Simulation summary

SrMgIn2Ga in I-4m2 by DFT (r2SCAN) => n(In 5s) per atom summed over filled states 1.2, band center ε_5s − EF of occupied In states -6.01 eV, n(In 5p) per atom summed over filled states 2.8, band center ε_5p − EF of occupied In states -2.40 eV, n(Ga 4s) per atom summed over filled states 1.2, band center ε_4s − EF of occupied Ga states -6.46 eV
rubidium manganese bromide (RbMnBr3) in P63/mmc by r²SCAN+U+rVV10 => n(Rb 4p) per atom summed over filled states 6.0, centre of gravity of the occupied Rb 4p states with respect to the top of the valence band -9.95 eV, n(Mn 3d) per atom summed over filled states 5.2, centre of gravity of the occupied Mn 3d states with respect to the top of the valence band -3.20 eV, n(Br 4p) per atom summed over filled states 5.6, centre of gravity of the occupied Br 4p states with respect to the top of the valence band -1.96 eV
EuMg3SiN4 in I41/a by DFT (r2SCAN) => n(N 2p) per atom summed over filled states 4.7, centre of gravity of the occupied N 2p states with respect to the top of the valence band -4.57 eV
TiPt12Sn3 in P4/mmm by DFT (r2SCAN) => n(Ti 3d) per atom summed over filled states 2.7, band center ε_3d − EF of occupied Ti states -3.36 eV, n(Pt 5d) per atom summed over filled states 9.0, band center ε_5d − EF of occupied Pt states -3.67 eV, n(Sn 5s) per atom summed over filled states 1.4, band center ε_5s − EF of occupied Sn states -8.43 eV
Zn3BeO4 in I-42m by DFT (r2SCAN) => n(Zn 3d) per atom summed over filled states 9.9, centre of gravity of the occupied Zn 3d states with respect to the top of the valence band -4.53 eV, n(O 2p) per atom summed over filled states 5.3, centre of gravity of the occupied O 2p states with respect to the top of the valence band -2.96 eV
KH2PO3S in Cm by DFT (r2SCAN) => n(K 3p) per atom summed over filled states 6.0, centre of gravity of the occupied K 3p states with respect to the top of the valence band -11.83 eV, n(H 1s) per atom summed over filled states 0.4, centre of gravity of the occupied H 1s states with respect to the top of the valence band -8.44 eV, n(P 3p) per atom summed over filled states 1.3, centre of gravity of the occupied P 3p states with respect to the top of the valence band -5.80 eV
W3MoSe4S4 in P3m1 by r²SCAN+rVV10 => n(W 5d) per atom summed over filled states 5.0, centre of gravity of the occupied W 5d states with respect to the top of the valence band -3.38 eV, n(Mo 4d) per atom summed over filled states 5.1, centre of gravity of the occupied Mo 4d states with respect to the top of the valence band -3.88 eV, n(Se 4p) per atom summed over filled states 4.2, centre of gravity of the occupied Se 4p states with respect to the top of the valence band -3.61 eV
La4Ni2Ag in Cmcm by DFT (r2SCAN) => n(Ag 4d) per atom summed over filled states 9.8, band center ε_4d − EF of occupied Ag states -5.21 eV
AgCoSe2 in P21/m by DFT (r2SCAN) => n(Ag 4d) per atom summed over filled states 9.8, band center ε_4d − EF of occupied Ag states -4.51 eV, n(Co 3d) per atom summed over filled states 7.7, band center ε_3d − EF of occupied Co states -1.98 eV, n(Se 4p) per atom summed over filled states 4.5, band center ε_4p − EF of occupied Se states -3.84 eV
HfFe6Ge6 in Immm by DFT (r2SCAN) => n(Hf 5d) per atom summed over filled states 3.3, band center ε_5d − EF of occupied Hf states -3.18 eV, n(Fe 3d) per atom summed over filled states 6.8, band center ε_3d − EF of occupied Fe states -2.95 eV, n(Ge 4s) per atom summed over filled states 1.4, band center ε_4s − EF of occupied Ge states -9.46 eV
GaSnON in Pca21 by r²SCAN+rVV10 => n(Sn 5p) per atom summed over filled states 1.3, centre of gravity of the occupied Sn 5p states with respect to the top of the valence band -2.97 eV, n(O 2p) per atom summed over filled states 5.0, centre of gravity of the occupied O 2p states with respect to the top of the valence band -4.12 eV, n(N 2p) per atom summed over filled states 4.3, centre of gravity of the occupied N 2p states with respect to the top of the valence band -3.62 eV
C7H13Cl2Mo2NO6 in P-1 by r²SCAN+rVV10 => n(N 2p) per atom summed over filled states 2.8, centre of gravity of the occupied N 2p states with respect to the top of the valence band -6.66 eV, n(H 1s) per atom summed over filled states 0.6, centre of gravity of the occupied H 1s states with respect to the top of the valence band -5.98 eV, n(Mo 4d) per atom summed over filled states 3.7, centre of gravity of the occupied Mo 4d states with respect to the top of the valence band -4.24 eV
LaYC in P3m1 by r²SCAN+rVV10 => n(La 5d) per atom summed over filled states 2.2, n(La 4f) per atom summed over filled states 0.2, band center ε_4f − EF of occupied La states -1.80 eV, n(Y 4d) per atom summed over filled states 1.8, n(C 2p) per atom summed over filled states 3.2, band center ε_2p − EF of occupied C states -2.10 eV
TlCuThTe3 in Cmcm by r²SCAN+rVV10 => n(Th 5f) per atom summed over filled states 0.6, centre of gravity of the occupied Th 5f states with respect to the top of the valence band -1.20 eV, n(Te 5s) per atom summed over filled states 1.7, centre of gravity of the occupied Te 5s states with respect to the top of the valence band -10.62 eV, n(Te 5p) per atom summed over filled states 4.4, centre of gravity of the occupied Te 5p states with respect to the top of the valence band -2.16 eV
CoPtGeAs in P3m1 by DFT (r2SCAN) => n(Co 3d) per atom summed over filled states 8.0, band center ε_3d − EF of occupied Co states -1.88 eV, n(Pt 5d) per atom summed over filled states 8.8, band center ε_5d − EF of occupied Pt states -4.11 eV, n(Ge 4s) per atom summed over filled states 1.5, band center ε_4s − EF of occupied Ge states -9.29 eV
C15H14BrNO in P1 by r²SCAN+rVV10 => n(C 2p) per atom summed over filled states 2.8, centre of gravity of the occupied C 2p states with respect to the top of the valence band -5.23 eV, n(H 1s) per atom summed over filled states 0.7, centre of gravity of the occupied H 1s states with respect to the top of the valence band -6.00 eV, n(O 2p) per atom summed over filled states 4.4, centre of gravity of the occupied O 2p states with respect to the top of the valence band -4.98 eV
V3Pd2Pt3 in Immm by DFT (r2SCAN) => n(V 3d) per atom summed over filled states 3.8, band center ε_3d − EF of occupied V states -2.04 eV, n(Pd 4d) per atom summed over filled states 9.2, band center ε_4d − EF of occupied Pd states -3.39 eV, n(Pt 5d) per atom summed over filled states 8.9, band center ε_5d − EF of occupied Pt states -4.06 eV
Fe2Ti3V(PO4)6 in P1 by r²SCAN+U => n(P 3p) per atom summed over filled states 1.0, centre of gravity of the occupied P 3p states with respect to the top of the valence band -7.75 eV, n(O 2p) per atom summed over filled states 5.0, centre of gravity of the occupied O 2p states with respect to the top of the valence band -5.51 eV
TlCdCl2F in P21/m by r²SCAN+rVV10 => n(Cl 3p) per atom summed over filled states 5.6, centre of gravity of the occupied Cl 3p states with respect to the top of the valence band -1.85 eV, n(F 2p) per atom summed over filled states 5.7, centre of gravity of the occupied F 2p states with respect to the top of the valence band -2.69 eV
YRuSn in P4/nmm by DFT (r2SCAN) => n(Sn 5p) per atom summed over filled states 2.9, band center ε_5p − EF of occupied Sn states -2.80 eV
Li3Rh2PuS6 in C2/m by DFT (r2SCAN) => n(Rh 4d) per atom summed over filled states 7.8, centre of gravity of the occupied Rh 4d states with respect to the top of the valence band -3.44 eV, n(Pu 6d) per atom summed over filled states 2.3, n(Pu 5f) per atom summed over filled states 5.4, centre of gravity of the occupied Pu 5f states with respect to the top of the valence band -0.96 eV, n(S 3p) per atom summed over filled states 4.6
C15H12N4S in P-1 by r²SCAN+rVV10 => n(C 2p) per atom summed over filled states 2.7, centre of gravity of the occupied C 2p states with respect to the top of the valence band -5.56 eV, n(H 1s) per atom summed over filled states 0.7, centre of gravity of the occupied H 1s states with respect to the top of the valence band -6.32 eV, n(N 2p) per atom summed over filled states 3.3, centre of gravity of the occupied N 2p states with respect to the top of the valence band -4.87 eV
CsAlP2Se3S4 in C2 by r²SCAN+rVV10 => n(S 3p) per atom summed over filled states 4.6, centre of gravity of the occupied S 3p states with respect to the top of the valence band -2.42 eV
La6Pt3Te in P21/m by DFT (r2SCAN) => n(La 5d) per atom summed over filled states 2.1, band center ε_5d − EF of occupied La states -2.19 eV, n(La 4f) per atom summed over filled states 0.2, band center ε_4f − EF of occupied La states -2.49 eV, n(Pt 5d) per atom summed over filled states 8.8, band center ε_5d − EF of occupied Pt states -3.85 eV